Calculated properties

rhombohedral ordered Hg0.2Cd0.8Po (space group #160)
functional: r²SCAN+rVV10
ΔH_f: -0.25 eV per atom

trigonal CsTlFe2I8 (space group #147)
functional: DFT-HSE06
calculated minimum direct energy gap: 2.04 eV
calculated band gap with SOC: 1.85 eV

monoclinic Mg2PdSi2 (space group #12)
functional: DFT-r2SCAN
CIELAB lightness: 73
a* (CIELAB colour): 1
b*: -6
chroma (C*_ab): 7

orthorhombic Sr3Mg2Al9 (space group #71)
functional: DFT-r2SCAN
average Bader volume of Sr: 19.5 Å³
average Bader volume of Mg: 7.9 Å³
average Bader volume of Al: 27.3 Å³